Calculated properties

- C12H12CdI2N6 in P-1: r2SCAN+rVV10 shifted to the HSE06 gap refractive index at 589 nm in a direction 26° from the a axis 1.78, RI at 589 nm (39° from the c axis) 1.94, index of refraction at 42° to the b-axis for a wavelength of 589 nm 2.55
- Mg5(BO3)3F in Pnma: r2SCAN shifted to the HSE06 gap RI at 589 nm (along a) 1.61, nb(589 nm) 1.62, n (E ∥ c, λ = 589 nm) 1.63